According to r2SCANh, BaMg40Zn7N32 (Imm2) has a total magnetic moment per atom of 0.0 μB per atom.